gaseous ZrCl3(NEt2), name: trichloro(diethylamido)zirconium by ωB97X-D3(BJ) => Zr Hirshfeld charge 0.61 e, lowest Hirshfeld partial charge on any Cl atom -0.22 e, maximum Cl partial atomic charge (Hirshfeld) -0.19 e, Hirshfeld fragment charge q(NEt2) 0.01 e
atomic F on the mixed Co/Si-terminated CoSi(100) surface by detailed balance with unit sticking on RPBE//rev-vdW-DF2 (remark: the same calculation in rev-vdW-DF2 missed its lab check on binding energies) => log10(kd/s⁻¹) for desorption at 200 °C -34.0, log10(kd/s⁻¹) for desorption at 300 °C -25.5, log10(kd/s⁻¹) for desorption at 400 °C -19.6
Cr + Tc system (two neutral atoms in free space), vs. Ecm, classical scattering on the repulsive part of V(r), lowest state found by scalar-relativistic r2SCAN (remark: not checked against measurements) => diffusion cross-section Q⁽¹⁾ at E = 100 eV 3.52 Å², diffusion cross-section Q⁽¹⁾ at E = 300 eV 2.32 Å², diffusion cross-section Q⁽¹⁾ at E = 1000 eV 1.34 Å², diffusion cross-section Q⁽¹⁾ at E = 3000 eV 0.700 Å²
corundum (Al2O3), H–vacancy defect pair (H_i–Vac_Al), ground-state structure at each charge state q by DD-r2SCAN (remark: the spin is unsure; not checked against measurements) => Ω_rel at q = 0 3.5 Å3
rutile TiO2 with 2 Al for Ti and 1 O vacancy in 16 formula units, lowest arrangement found, (101) film at -1% biaxial strain, space group P1, the ideal rutile cell's axes, single domain at 0 K and fixed strain by r2SCAN+rVV10 with PBEsol's Born charges and ε∞ (remark: this method missed its lab check; the rutile cell can't hold a distortion that may lower it; for one orientation of the dopants; the cell is polar, so this may be a frozen ferroelectric's response; r2SCAN+rVV10 missed a lab check of how strain shifts anatase's soft mode; undoped rutile TiO2 comes out much too soft) => out-of-plane induced polarization at 1 MV/cm (softer sense) 16.30 μC/cm², energy density ∫E dP on charging to 1 MV/cm in the softer of the two out-of-plane directions 6.48 J/cm³
amorphous In-Zn oxide (In:Zn = 1:3), O atom (bonded to 2 In and 2 Zn at 2.01 to 2.32 Å), defect-free, quenched sample 1 by r2SCAN (remark: such values missed their lab check; a learned potential made the glass) => ¹⁷O quadrupole coupling C_Q (eQV_zz/h) 3.31 MHz, quadrupole asymmetry parameter η 0.33
a-In–Ga–Zn–O with cation ratio In:Ga:Zn = 1:3:2, O atom (of a hydroxyl; neighbours Zn at 2.02 Å (which has 4 O), Ga at 2.14 Å (6 O), In at 2.28 Å (5 O); H at 0.972 Å; 0.97 Å from the defect) at interstitial H (charge +1; as a hydroxyl; nearest metals Zn at 2.4 Å, Zn at 2.5 Å, Ga at 2.6 Å, Zn at 2.7 Å and In at 2.7 Å) by r2SCAN (remark: such values missed their lab check; a learned potential made the glass) => ¹⁷O quadrupole coupling C_Q (eQV_zz/h) -6.29 MHz, quadrupole asymmetry parameter η 0.42
H-covered silicon (001) surface with 2×1 periodicity, apart from the reaction site, containing one subsurface As atom just under the reaction site, reaction Cl* + H* → HCl(g) (recombinative desorption) at the two atoms of one dimer (Si-Cl and Si-H), A = 2.36 nm² per surface cell by r2SCAN+rVV10 (remark: this method missed its lab check on barriers; its electronic state is in doubt) => energetic span of the reaction path, desorption included (largest rise from any state to a later one) 2.17 eV
gas-phase silylation Ru(acac)2(CO)2 + SiH4 → Ru(SiH3)(acac)(CO)2 + Hacac, Hacac: acetylacetone (enol), acac: acetylacetonate by PW6B95-D3(BJ)//ωB97X-D3(BJ) (remark: not checked against measurements) => H(products) − H(reactants) at 298 K 5.0 kJ/mol
gas-phase ion-pair formation e⁻ + PhCHO → Ph⁻ + HCO⁺ + e⁻, parent molecule: benzaldehyde by B2GP-PLYP-D3(BJ)//ωB97X-D3(BJ) (remark: not checked against measurements) => 0 K thermochemical threshold energy 11.32 eV
tungstenite (WS2) (P6_3/mmc, hexagonal), Sn substitutional on S (SnS) by r2SCAN+rVV10 with HSE06 band edges => minimum stable charge state -2 e
CH3CHNCH3/ScSi(010) (Sc/Si-terminated, axis convention c < a < b) by rev-vdW-DF2 (remark: this method missed its lab check; the program warned about an electronic state) => energy of adsorption (negative = exothermic) -1.56 eV, E_form (ref. CH4(g), NH3(g), H2(g)) 1.89 eV
gas-phase reaction Rh(dmap)3 + H2 → RhH(dmap)2 + Hdmap, dmap: 1-dimethylamino-2-propoxo by PBE0-D3(BJ) => imaginary frequency of the transition state (absolute value) 1138 cm^-1, transition-state H-H bond length (bond being broken) 1.015 angstrom, Rh···O separation in the TS structure for the bond undergoing scission 2.106 angstrom, d(O-H) of the forming bond in the transition state 1.338 angstrom, d(Rh-H) of the forming bond in the transition state 1.725 angstrom
Pca2₁ Hf0.5Zr0.5O2 with 6.25% Y on cation sites, compensated by vacancies on 1.56% of O sites, Hf15Zr15Y2O63 SQS supercell, one configuration, matched to the polar phase's (111) plane at +1% biaxial strain, own lowest-energy orientation by r2SCAN (remark: not checked against measurements) => shortest pseudocubic lattice parameter 5.089 angstrom, intermediate pseudocubic lattice parameter 5.126 angstrom, largest pseudocubic lattice parameter 5.295 angstrom
HfSiO4 (amorphous), one Ar atom, in the ring of 3 Hf, 4 Si and 7 O forming one cell's limiting constriction, whose centre lies 1.53 Å from the nearest atom of the undistorted network, shortest contact 2.58 Å for Ar···O by r2SCAN on r2SCAN+rVV10 geometries (remark: not checked against measurements; a learned potential made the glass) => activation energy for permeation, from the gas phase to the top of the easiest path through the glass 2.45 eV, Ea for diffusion (highest transition state on the easiest route through the glass vs. the most stable site) 2.44 eV
amorphous In-Zn-O with In:Zn = 1:5, O atom (bonded to 4 Zn; 3.30 Å from the defect) at an O vacancy holding one H (charge -1; as H on metal; the missing O was bonded to 4 Zn; nearest metals Zn at 1.8 Å, Zn at 1.9 Å, Zn at 2.1 Å, Zn at 2.7 Å and Zn at 3.1 Å) by HSE06 on r2SCAN geometries (remark: such values missed their lab check; a learned potential made the glass; it may ionize in a larger cell; metals trap two of the electrons, and in HSE06 such forms are almost never as stable as charge +1) => ¹⁷O quadrupole coupling C_Q (eQV_zz/h) 1.98 MHz